According to transition-state theory on HSE06-D3(BJ)//r2SCAN+rVV10 with a CCSD(T) cluster correction, the etch step (*Si)3Si(CH3) + H2O(g) + H2O(g) → (*Si)3Si(OH) + CH4(g) + H2O(g) (H2O replacing CH3, with a second H2O as the proton's relay) on Si(111), with one CH3 on each top Si atom (1.15 nm² cell) (remark: r2SCAN+rVV10 missed its lab check on barriers) has a log10(k/s⁻¹) for barrier crossing from the adsorbed state at 25 °C of -52.0, a log10(k/s⁻¹) for barrier crossing from the adsorbed state at 250 °C of -26.3 and a log10(k/s⁻¹) for barrier crossing from the adsorbed state at 600 °C of -12.7.

At the transition-state theory on rev-vdW-DF2//r2SCAN+rVV10 level, the reaction Ge (second layer) + Si (top layer) → Ge (top layer) + Si (second layer) (direct exchange between the top two layers; the two bonded atoms swap places directly, with no adatom or vacancy to help) on H-covered Si(001)-2×1, strained by +1.5% in its plane (2.44 nm² cell) (remark: not checked against measurements; a bare dimer is flat rather than buckled in some state; on this stretched face a flat dimer may be lower) shows a log10(k/s⁻¹) at 400 °C of -11.4, a log10(k/s⁻¹) at 600 °C of -5.4, a log10(k/s⁻¹) at 800 °C of -1.7 and a log10(k/s⁻¹) at 1000 °C of 0.9.

According to transition-state theory on r2SCAN+rVV10, the reaction O-Hf(NEt2)3* → O-Hf(NHEt)(NEt2)2* + CH2=CH2 (alkene elimination; following O-H* + Hf(NEt2)4 → O-Hf(NEt2)3* + HNEt2; the grafted Hf is bonded to one O and one OH of the surface) on hydroxylated α-cristobalite SiO$_2$(101) with 4.9 single silanols per nm² (cell cross-section 1.63 nm² parallel to the surface) (remark: not checked against measurements) has a log10[k(100 °C)/s⁻¹], starting from an intermediate of -19.3, a log10[k(200 °C)/s⁻¹], starting from an intermediate of -12.4, a log10[k(300 °C)/s⁻¹], starting from an intermediate of -7.9 and a log10[k(400 °C)/s⁻¹], starting from an intermediate of -4.7.

At the transition-state theory on RPBE//r2SCAN+rVV10 level, the reaction Cl* + SiMe3* → SiMe3Cl (ligand's removal by a reducing agent's fragment; following SiMe3Cl → SiMe3* + Cl*; the grafted Si is bonded to three Ru of the surface) on uncovered Ru(0001) surface (cell cross-section 1.01 nm² parallel to the surface) (remark: not checked against measurements; a higher saddle may lie on the way; a lower path may exist; the products lie above the transition state) shows a log10(k/s⁻¹) at 100 °C of -5.0, a log10(k/s⁻¹) at 200 °C of -0.8, a log10(k/s⁻¹) at 300 °C of 1.9 and a log10(k/s⁻¹) at 400 °C of 3.8.

According to transition-state theory on HSE06-D3(BJ)//r2SCAN+rVV10, the reaction N-HfCl2(NH2)* + NH3 → N-HfCl(NH2)2* + HCl (co-reactant's ligand exchange; following N-H* + HfCl4 → N-HfCl3* + HCl and then N-HfCl3* + NH3 → N-HfCl2(NH2)* + HCl; the grafted Hf is bonded to one N and three NH2 of the surface) on β-Si3N4(0001) with 6.0 NH2 and 6.0 NH per nm² (1.50 nm² cell) (remark: r2SCAN+rVV10 missed its lab check on barriers; the products lie above the transition state) has a log10[k(300 °C)/s⁻¹], starting from an intermediate of 3.0 and a log10[k(400 °C)/s⁻¹], starting from an intermediate of 4.4.

According to transition-state theory on HSE06-D3(BJ)//r2SCAN+rVV10, the reaction Si-H* + Si2Cl6 → Si-Si(SiCl3)Cl2* + HCl (ligand exchange on a hydrogen-ended surface; SiCl3 = trichlorosilyl) on 4H-SiC(0001), with one H on each top Si atom (0.98 nm² cell) (remark: not checked against measurements; on the hexagonally stacked one of this polytype's two terraces) has a log10(k/s⁻¹) from the adsorbed state at 300 °C of -16.6 and a log10(k/s⁻¹) from the adsorbed state at 400 °C of -12.2.